2H-AlN, Ca–S defect pair ($\mathrm{Ca_{Al}}$–$\mathrm{S_{N}}$), charge +1, spin 1/2, about Cs symmetry, nucleus: Al with 4 N at 1.85 to 1.97 Å, 1.97 Å from the atom with the most spin | PBEsol on HSE06 geometries (remark: the isotropic part lacks core polarization) | isotropic ²⁷Al HFCC: -11.9 MHz | axial part b of the aluminum-27 hyperfine interaction (A∥ = A$_{iso}$ + 2b): 0.51 MHz
corundum (Al$_2$O$_3$), Re substitutional on Al ($\mathrm{Re_{Al}}$), charge +1, spin 3/2, about C3 symmetry, nucleus: Al with 6 O at 1.85 to 1.98 Å, 3.53 Å from the atom with the most spin, mean of 3 alike | DD-PBE0 on HSE06 geometries (remark: the isotropic part lacks core polarization) | isotropic ²⁷Al HFCC: 3.23 MHz | axial part b of the aluminum-27 hyperfine interaction (A∥ = A$_{iso}$ + 2b): 0.63 MHz